DFT (PBEsol) predicts that orthorhombic La3ReO8 (Cmcm, No. 63) (remark: doubtful) has an effective mass of electrons of 2.99 m₀. DFT (PBE) predicts that rhombohedral ScBi2TiO6 (R3, No. 146) ((0001)-plane biaxial strain: -1.5%) has an out-of-plane strain ε⊥ for the (0001) orientation of 1.936 %. SevenNet-0+D3(BJ) (machine-learned potential) predicts that tetragonal Zn2SSe (P-4m2, No. 115) ((001)-plane biaxial strain: -2.4%) has a strain-induced change in total energy of 5.350 meV atom⁻¹ and an average in-plane stress (tensile positive) of -1.718 GPa. DFT-LDA gives rhombohedral Os4GeSi3 (R3, No. 146) (ε_biax = +3% in the (11-20) plane, all other strains zero) a theoretical Eg^dir of 0.366 eV. DFT (PBEsol) gives tetragonal HfZrN2 (P4/mmm, No. 123) ((001)-plane biaxial strain: -3%) an out-of-plane strain ε⊥ for the (001) orientation of 1.303 %. r2SCAN+SOC predicts that HgGeSb2 (R3m) has a density of electronic states g(E) within roughly 0.2 eV on either side of the Fermi level of 0.268 states/eV per atom. rSCAN gives fluorite-type AuIn2 ((001)-plane biaxial strain: +1%) a density of electronic states g(E) within roughly 0.2 eV on either side of the Fermi level of 0.332 states/eV per atom and a Fermi velocity averaged over the Fermi surface of 11.96 10⁵ m/s. rSCAN gives tetragonal SrNbO2S (P4/mmm, No. 123) a density of electronic states g(E) within roughly 0.2 eV on either side of the Fermi level of 0.256 states/eV per atom.